First-principles data

With PET-OMat-S (machine-learned potential), we obtain for Cs2PbSnI5Cl in Pmmm (remark: doubtful: the cell and its end members may not have kept one structure) an E_mix (ref. Cs2PbSnCl6 and Cs2PbSnI6, both P4/mmm) of 28.95 meV/atom.